First-principles data

gaseous AlMe2(dmae), name: (2-dimethylaminoethoxo)dimethylaluminium by G0W0@ωB97X-D3(BJ)//ωB97X-D3(BJ) (remark: not checked against measurements) → binding energy of the occupied level numbered 14 from the HOMO, degenerate sets counted once 16.7 eV, binding energy of the occupied level numbered 15 from the HOMO, degenerate sets counted once 17.4 eV, binding energy of the occupied level numbered 16 from the HOMO, degenerate sets counted once 19.8 eV, binding energy of the occupied level numbered 17 from the HOMO, degenerate sets counted once 21.2 eV, binding energy of the occupied level numbered 18 from the HOMO, degenerate sets counted once 21.6 eV, binding energy of the occupied level numbered 19 from the HOMO, degenerate sets counted once 23.9 eV
gaseous InH2(hmds), name: (bis(trimethylsilyl)amido)dihydridoindium by G0W0@ωB97X-D3(BJ)//ωB97X-D3(BJ) (remark: not checked against measurements) → binding energy of the occupied level numbered 14 from the HOMO, degenerate sets counted once 22.3 eV, binding energy of the occupied level numbered 15 from the HOMO, degenerate sets counted once 22.8 eV, binding energy of the occupied level numbered 16 from the HOMO, degenerate sets counted once 23.8 eV, binding energy of the occupied level numbered 17 from the HOMO, degenerate sets counted once 24.5 eV, binding energy of the occupied level numbered 18 from the HOMO, degenerate sets counted once 25.1 eV
gaseous Si(iPr)Cl3, name: trichloro(isopropyl)silane by G0W0@ωB97X-D3(BJ)//ωB97X-D3(BJ) (remark: not checked against measurements) → binding energy of the occupied level numbered 14 from the HOMO, degenerate sets counted once 20.1 eV, binding energy of the occupied level numbered 15 from the HOMO, degenerate sets counted once 22.8 eV, binding energy of the occupied level numbered 16 from the HOMO, degenerate sets counted once 25.2 eV, binding energy of the occupied level numbered 17 from the HOMO, degenerate sets counted once 25.3 eV, binding energy of the occupied level numbered 18 from the HOMO, degenerate sets counted once 26.4 eV
gaseous SiEt2Cl2, name: dichlorodiethylsilane by G0W0@ωB97X-D3(BJ)//ωB97X-D3(BJ) (remark: not checked against measurements) → binding energy of the occupied level numbered 14 from the HOMO, degenerate sets counted once 20.5 eV, binding energy of the occupied level numbered 15 from the HOMO, degenerate sets counted once 21.1 eV, binding energy of the occupied level numbered 16 from the HOMO, degenerate sets counted once 24.4 eV, binding energy of the occupied level numbered 17 from the HOMO, degenerate sets counted once 24.9 eV, binding energy of the occupied level numbered 18 from the HOMO, degenerate sets counted once 25.6 eV
gaseous AlCl2(hmds), name: (bis(trimethylsilyl)amido)dichloroaluminium by G0W0@ωB97X-D3(BJ)//ωB97X-D3(BJ) (remark: not checked against measurements) → binding energy of the occupied level numbered 14 from the HOMO, degenerate sets counted once 14.9 eV, binding energy of the occupied level numbered 15 from the HOMO, degenerate sets counted once 15.8 eV, binding energy of the occupied level numbered 16 from the HOMO, degenerate sets counted once 16.8 eV, binding energy of the occupied level numbered 17 from the HOMO, degenerate sets counted once 22.3 eV, binding energy of the occupied level numbered 18 from the HOMO, degenerate sets counted once 22.8 eV, binding energy of the occupied level numbered 19 from the HOMO, degenerate sets counted once 23.2 eV
gaseous ZnEt2(py), name: diethyl(pyridine)zinc by G0W0@ωB97X-D3(BJ)//ωB97X-D3(BJ) (remark: not checked against measurements) → binding energy of the occupied level numbered 14 from the HOMO, degenerate sets counted once 14.4 eV, binding energy of the occupied level numbered 15 from the HOMO, degenerate sets counted once 14.8 eV, binding energy of the occupied level numbered 16 from the HOMO, degenerate sets counted once 15.1 eV, binding energy of the occupied level numbered 17 from the HOMO, degenerate sets counted once 15.1 eV, binding energy of the occupied level numbered 18 from the HOMO, degenerate sets counted once 15.4 eV, binding energy of the occupied level numbered 19 from the HOMO, degenerate sets counted once 15.5 eV
gaseous ZnEtPh, name: ethyl(phenyl)zinc by G0W0@ωB97X-D3(BJ)//ωB97X-D3(BJ) (remark: not checked against measurements) → binding energy of the occupied level numbered 14 from the HOMO, degenerate sets counted once 16.6 eV, binding energy of the occupied level numbered 15 from the HOMO, degenerate sets counted once 17.0 eV, binding energy of the occupied level numbered 16 from the HOMO, degenerate sets counted once 19.2 eV, binding energy of the occupied level numbered 17 from the HOMO, degenerate sets counted once 19.9 eV, binding energy of the occupied level numbered 18 from the HOMO, degenerate sets counted once 23.2 eV, binding energy of the occupied level numbered 19 from the HOMO, degenerate sets counted once 23.7 eV